a Ge dangling bond (backed by two Ge and one Si) with added SH near the interface of SiO2 on relaxed Si0.25Ge0.75(001) (located in Si0.25Ge0.75, interface 2 at a distance of 0.5 Å) was studied in r2SCAN (remark: one site in one model; its depth differs with its charge; this method missed its lab check), where its S-H bond distance, charge state 0 equals 1.342 Å, its harmonic S-H stretch wavenumber, charge state 0 equals 2685 cm⁻¹, its anharmonic S–H stretching frequency, charge state 0 equals 2590 cm⁻¹, its harmonic ω(S-D) at charge state 0 equals 1928 cm⁻¹ and its anharmonic ν(S-D), q = 0 equals 1879 cm⁻¹.